{"formula": "amorphous SiO2 surface with an F coverage of 4.1 nm⁻²", "case": "ligand transfer F* + HCl → Cl* + HF, which hands Cl to a top Si atom (originally bonded to 3 O and 1 F), 1.45 nm² supercell", "xc": "r²SCAN+rVV10", "remark": "one patch of a glass that a learned potential made", "Bader charge of the reacting Si atom at the transition state [e]": 3.31, "Bader charge of the reacting F atom at the transition state [e]": -0.79, "Bader charge of the reacting H atom at the transition state [e]": 0.58, "Bader charge of the reacting Cl atom at the transition state [e]": -0.59}
{"formula": "amorphous Si3N4 with surface densities of 4.3 NH2 and 4.3 NH per nm²", "case": "reaction [C4H11N]* + MoCl5 → [C4H11N]·MoCl5 at a full inhibitor layer of butylamine (bound by BuNH2 → C4H11N*; 1.7 per nm²), surface cell area 1.16 nm²", "xc": "r²SCAN+rVV10", "remark": "an unconfirmed saddle; one patch of a glass that a learned potential made; the slab has a lower form", "Bader charge of the reacting Si atom at the transition state [e]": 3.19, "Bader charge of the reacting N atom at the transition state [e]": -1.20, "Bader charge of the reacting Mo atom at the transition state [e]": 1.93}